First-principles data

Zn2As2O7 (No. 15) | GLLB-SC | computed excess of the least direct gap over the band gap in GLLB-SC 0.00 eV